Computed values

Crystal, System, Theory, Remark, Result
amorphous Ga-Zn-O with Ga:Zn = 2:1, "Zn atom (bonded to 4 O; 3.10 Å from the defect) at an O vacancy (charge 0; the missing O was bonded to 1 Ga and 2 Zn; nearest metals Zn at 1.3 Å, Ga at 1.8 Å, Zn at 2.8 Å, Ga at 3.0 Å and Zn at 3.1 Å)", LAK on r2SCAN geometries, such values missed their lab check; a learned potential made the glass; includes a lasting rearrangement of the glass, C_Q(⁶⁷Zn) 27.6 MHz
amorphous phase of In-Ga-Zn-O with 1:3:6 cation stoichiometry, "Zn atom (bonded to 3 O; to 4 O without the defect; 1.36 Å from the defect) at an O vacancy holding one H (charge -1; as H on metal; the missing O was bonded to 1 Ga and 3 Zn; nearest metals Zn at 1.4 Å, Zn at 1.4 Å, Zn at 1.6 Å, Zn at 3.4 Å and Zn at 3.4 Å)", HSE06 on r2SCAN geometries, "such values missed their lab check; a learned potential made the glass; metals trap two of the electrons, and in HSE06 such forms are almost never as stable as charge +1", C_Q(⁶⁷Zn) 13.0 MHz
InGaZnO₄ in a low-density amorphous state at 4.75 g/cm³, "Zn atom (bonded to 4 O at 1.93 to 2.10 Å), defect-free, melt-quenched sample 8", DFT (r2SCAN), such values missed their lab check; a learned potential made the glass, C_Q(⁶⁷Zn) 27.5 MHz; η (EFG) 0.33
amorphous phase of In-Ga-Zn-O with 2:1:3 cation stoichiometry, "Zn atom (bonded to 4 O; 3.66 Å from the defect) at an O vacancy holding one H (charge -1; as H on metal; the missing O was bonded to 1 In, 2 Ga and 1 Zn; nearest metals Ga at 1.3 Å, In at 1.7 Å, Zn at 2.7 Å, Ga at 3.1 Å and Zn at 3.3 Å)", DFT (r2SCAN), "such values missed their lab check; a learned potential made the glass; metals trap two of the electrons, and in HSE06 such forms are almost never as stable as charge +1", C_Q(⁶⁷Zn) 26.5 MHz; η (EFG) 0.23
amorphous phase of In-Ga-Zn-O with 2:1:2 cation stoichiometry, "Zn atom (bonded to 4 O; 3.12 Å from the defect) at interstitial H (charge -1; as a hydroxyl; nearest metals Ga at 2.5 Å, Ga at 2.6 Å, Zn at 2.7 Å, Zn at 2.7 Å and Zn at 3.0 Å)", LAK on r2SCAN geometries, "such values missed their lab check; a learned potential made the glass; it may ionize in a larger cell; metals trap two of the electrons, and in HSE06 such forms are almost never as stable as charge +1; includes a lasting rearrangement of the glass", C_Q(⁶⁷Zn) 23.6 MHz
amorphous phase of In-Ga-Zn-O with 3:1:2 cation stoichiometry, "Zn atom (neighbours O at 1.90, 1.91 and 2.04 Å; H at 1.68 Å; nearest metal Zn at 2.92 Å; 1.68 Å from the defect) at an O vacancy holding one H (charge -1; as H on metal; the missing O was bonded to 3 In and 1 Zn; nearest metals Zn at 1.7 Å, In at 2.1 Å, In at 2.4 Å, In at 2.5 Å and In at 3.5 Å)", LAK on r2SCAN geometries, "such values missed their lab check; a learned potential made the glass; it may ionize in a larger cell; metals trap two of the electrons, and in HSE06 such forms are almost never as stable as charge +1", C_Q(⁶⁷Zn) -19.3 MHz; η (EFG) 0.77
amorphous phase of In-Ga-Zn-O with 2:2:1 cation stoichiometry, "Zn atom (bonded to 4 O at 1.89 to 2.22 Å), defect-free, melt-quenched sample 2", HSE06 on r2SCAN geometries, such values missed their lab check; a learned potential made the glass, C_Q(⁶⁷Zn) 23.9 MHz
amorphous phase of In-Ga-Zn-O with 1:1:4 cation stoichiometry, "Zn atom (bonded to 4 O at 1.91 to 2.07 Å), defect-free, melt-quenched sample 3", r2SCAN with semicore states, such values missed their lab check; a learned potential made the glass, C_Q(⁶⁷Zn) -18.8 MHz
amorphous In-Ga-Zn oxide (In:Ga:Zn = 1:2:1), "Zn atom (bonded to 4 O; 2.35 Å from the defect) at interstitial H (charge -1; as a hydroxyl; nearest metals Zn at 2.3 Å, Zn at 2.4 Å, Ga at 2.5 Å, In at 2.7 Å and In at 3.0 Å)", DFT (r2SCAN), "such values missed their lab check; a learned potential made the glass; metals trap two of the electrons, and in HSE06 such forms are almost never as stable as charge +1", C_Q(⁶⁷Zn) 22.4 MHz; η (EFG) 0.87
amorphous In-Zn oxide (In:Zn = 2:1), "Zn atom (bonded to 4 O; 2.60 Å from the defect) at interstitial H (charge -1; as a hydroxyl; nearest metals Zn at 2.6 Å, In at 2.7 Å, In at 2.8 Å, Zn at 2.9 Å and In at 3.1 Å)", LAK on r2SCAN geometries, "such values missed their lab check; a learned potential made the glass; it may ionize in a larger cell; metals trap two of the electrons, and in HSE06 such forms are almost never as stable as charge +1", C_Q(⁶⁷Zn) 31.7 MHz
amorphous phase of In-Ga-Zn-O with 1:1:2 cation stoichiometry, "Zn atom (bonded to 5 O at 1.98 to 2.29 Å), defect-free, melt-quenched sample 1", HSE06 on r2SCAN geometries, "such values missed their lab check; a learned potential made the glass; the sign means little, as η is near 1", C_Q(⁶⁷Zn) -18.7 MHz
amorphous phase of In-Ga-Zn-O with 5:1:3 cation stoichiometry, "Zn atom (bonded to 4 O at 1.95 to 2.00 Å), defect-free, melt-quenched sample 1", LAK on r2SCAN geometries, such values missed their lab check; a learned potential made the glass, C_Q(⁶⁷Zn) 16.7 MHz
amorphous In-Zn oxide (In:Zn = 1:3), "Zn atom (bonded to 4 O at 1.89 to 2.03 Å), defect-free, quenched sample 2", r2SCAN with semicore states, such values missed their lab check; a learned potential made the glass, C_Q(⁶⁷Zn) 18.4 MHz
amorphous Ga-Zn-O with Ga:Zn = 1:5, "Zn atom (bonded to 4 O at 1.93 to 2.05 Å) (the higher in coupling of 2 such), defect-free, melt-quenched sample 2", r2SCAN with semicore states, such values missed their lab check; a learned potential made the glass, C_Q(⁶⁷Zn) 23.4 MHz
amorphous phase of In-Ga-Zn-O with 5:1:6 cation stoichiometry, "Zn atom (bonded to 4 O; 3.15 Å from the defect) at an O vacancy (charge +2; the missing O was bonded to 2 In and 2 Zn; nearest metals Zn at 2.3 Å, In at 2.4 Å, Zn at 2.5 Å, In at 2.6 Å and Zn at 3.0 Å)", HSE06 on r2SCAN geometries, such values missed their lab check; a learned potential made the glass, C_Q(⁶⁷Zn) 29.1 MHz
amorphous phase of In-Ga-Zn-O with 1:3:2 cation stoichiometry, "Zn atom (bonded to 4 O; 3.60 Å from the defect) at an O vacancy holding one H (charge +1; as H on metal; the missing O was bonded to 2 Ga and 1 Zn; nearest metals Ga at 2.0 Å, Ga at 2.0 Å, Zn at 2.9 Å, Ga at 3.2 Å and Ga at 3.3 Å)", LAK on r2SCAN geometries, such values missed their lab check; a learned potential made the glass, C_Q(⁶⁷Zn) -22.0 MHz
amorphous Ga-Zn-O with Ga:Zn = 5:1, "Zn atom (bonded to 4 O at 1.93 to 2.32 Å), defect-free, melt-quenched sample 1", LAK on r2SCAN geometries, such values missed their lab check; a learned potential made the glass, C_Q(⁶⁷Zn) 29.5 MHz
amorphous phase of In-Ga-Zn-O with 3:1:1 cation stoichiometry, "Zn atom (bonded to 4 O at 1.97 to 2.05 Å), defect-free, melt-quenched sample 3", LAK on r2SCAN geometries, such values missed their lab check; a learned potential made the glass, C_Q(⁶⁷Zn) -10.0 MHz
amorphous phase of In-Ga-Zn-O with 2:1:1 cation stoichiometry, "Zn atom (bonded to 4 O; 2.56 Å from the defect) at interstitial H (charge -1; as a hydroxyl; nearest metals Zn at 2.5 Å, Zn at 2.6 Å, In at 2.6 Å, In at 2.8 Å and Ga at 2.8 Å)", HSE06 on r2SCAN geometries, "such values missed their lab check; a learned potential made the glass; metals trap two of the electrons, and in HSE06 such forms are almost never as stable as charge +1; includes a lasting rearrangement of the glass; the sign means little, as η is near 1", C_Q(⁶⁷Zn) -10.0 MHz
amorphous In-Ga-Zn oxide (In:Ga:Zn = 4:2:3), "Zn atom (bonded to 4 O; to 5 O without the defect; 3.47 Å from the defect) at an O vacancy holding two H (charge 0; as two H on metals; the missing O was bonded to 4 In; nearest metals In at 2.1 Å, In at 2.2 Å, In at 2.6 Å, In at 2.6 Å and In at 3.3 Å)", DFT (r2SCAN), "such values missed their lab check; a learned potential made the glass; the sign means little, as η is near 1", C_Q(⁶⁷Zn) 16.4 MHz; η (EFG) 0.94
amorphous Ga-Zn-O with Ga:Zn = 1:2, "Zn atom (bonded to 5 O; to 4 O without the defect; 2.51 Å from the defect) at an O vacancy holding two H (charge +2; as one H on metal and a hydroxyl; the missing O was bonded to 1 Ga and 3 Zn; nearest metals Ga at 1.9 Å, Zn at 1.9 Å, Zn at 2.1 Å, Zn at 2.8 Å and Zn at 3.3 Å)", HSE06 on r2SCAN geometries, such values missed their lab check; a learned potential made the glass, C_Q(⁶⁷Zn) 17.2 MHz
amorphous In-Zn oxide (In:Zn = 1:5), "Zn atom (bonded to 4 O; 3.52 Å from the defect) at an O vacancy holding one H (charge +1; as H on metal; the missing O was bonded to 4 Zn; nearest metals Zn at 1.8 Å, Zn at 1.8 Å, Zn at 2.4 Å, Zn at 2.9 Å and Zn at 3.1 Å)", LAK on r2SCAN geometries, such values missed their lab check; a learned potential made the glass, C_Q(⁶⁷Zn) -14.1 MHz
amorphous In-Ga-Zn oxide (In:Ga:Zn = 1:4:1), "Zn atom (with a share of the trapped electrons; neighbours O at 1.99, 2.05, 2.15 and 2.20 Å; nearest metal Ga at 2.40 Å; 3.17 Å from the defect) at an O vacancy holding one H (charge -1; as H on metal; the missing O was bonded to 3 Ga; nearest metals Ga at 1.8 Å, Ga at 2.2 Å, Ga at 2.4 Å, Ga at 2.8 Å and Zn at 3.2 Å)", DFT (r2SCAN), "such values missed their lab check; a learned potential made the glass; it may ionize in a larger cell; metals trap two of the electrons, and in HSE06 such forms are almost never as stable as charge +1", C_Q(⁶⁷Zn) 12.1 MHz; η (EFG) 0.34
amorphous In-Zn-O with In:Zn = 1:1, "Zn atom (bonded to 4 O; 3.46 Å from the defect) at an O vacancy (charge +2; the missing O was bonded to 2 In and 1 Zn; nearest metals In at 2.0 Å, In at 2.1 Å, Zn at 2.8 Å, Zn at 3.3 Å and Zn at 3.5 Å)", LAK on r2SCAN geometries, such values missed their lab check; a learned potential made the glass, C_Q(⁶⁷Zn) 28.4 MHz